Computed values

H interstitial near the interface of SiO2 and Si0.75Ge0.25(001) strained to Si (1.0 Å into the amorphous SiO2 from interface 2, bonded to 1 O at charge +1, bonded to 1 Si at charge -1, Fermi level at the VBM of Si0.75Ge0.25, against H2 molecules) was studied in DFT (r2SCAN) (remark: one site in one model; its rebonding leaves an atom further out short of a bond; not checked against measurements), where its defect formation energy in charge state 0 equals 1.21 eV. an interstitial O2 molecule in 4:2:3 amorphous In-Ga-Zn oxide (ratio In:Ga:Zn) (at a site beside a void where it rests at charge 0 as a triplet O2 molecule, with O bonded to Zn at 2.32 Å, Zn at 2.37 Å, and O bonded to Zn at 2.23 Å, Fermi level at the conduction band minimum, against O2 gas) was studied in DD-PBE0 (remark: a learned potential made the glass; not checked against measurements, and a related check on crystals missed; without dispersion; one site in one model), where its formation energy in charge state -2 equals -0.27 eV. SiH3SiHSiH3 adsorbed at Ni/Si-terminated NiSi(111) with 1.9 nm⁻² of pre-adsorbed dmap (1.54 nm² cell, dmap: 1-dimethylamino-2-propoxide) was studied in rev-vdW-DF2 (remark: this method missed its lab check on clean surfaces; the layer has a lower arrangement that the search missed), where its ΔE_form (ref. SiH4(g) and H2(g)) equals -0.82 eV. Within rev-vdW-DF2, atomic H adsorbed on Al-terminated Al3Ti(110) precovered with 21.4 H per nm² (1.4 nm² cell) (remark: this method missed its lab check on clean surfaces; the surface itself rearranges) is found to have an energy of formation from H2(g) of 0.13 eV and an adsorption energy difference from the bare surface (positive if weaker) of 0.28 eV.